formula & case & method & remark & result \\
\hline
amorphous In-Ga-Zn oxide (In:Ga:Zn = 3:2:1) & O atom (bonded to 2 In, 1 Ga and 1 Zn; 2.81 Å from the defect) at an O vacancy holding two H (charge 0; as two H on metals; the missing O was bonded to 2 In and 1 Zn; nearest metals In at 2.0 Å, Zn at 2.3 Å, In at 2.4 Å, Ga at 2.8 Å and Ga at 3.4 Å) & r²SCAN & not checked against measurements; a learned potential made the glass; with the core hole its sign may differ & initial-state O 1s core-level shift (CLS) from the mean O binding energy in the defect-free film 0.94 eV; O 1s binding energy shift without final-state effects, relative to the same atom in the absence of the defect -0.04 eV \\
V_O in amorphous In-Zn-O (In:Zn = 2:1 at. ratio) & 168-atom sample no. 7 & HSE06 (relaxed in HSE06) & a learned potential made the glass; not checked against measurements; corrected for the glass's own relaxation & long-range migration enthalpy E$_m$ from the ground-state site, q = +2 1.29 eV \\
c-silicon & C-vacancy complex (C$_{Si}$–V$_{Si}$), charge -1, spin 1/2, about Cs symmetry, nucleus: Si with 4 Si at 2.35 to 2.36 Å, 5.88 Å from the atom with the most spin & DD-PBE0 on HSE06 geometries & - & N↑ − N↓ in the atom's Voronoi cell 0.016 electrons \\
I2 on Ni/Si-terminated NiSi(111) & - & r2SCAN+rVV10//rev-vdW-DF2 & the same calculation in rev-vdW-DF2 missed its lab check; some starts fell apart, so it may be short-lived & surface binding energy of the adsorbate, E$_b$ (negative if bound) -1.05 eV; formation energy referenced to gas-phase HI and H$_2$ -0.95 eV \\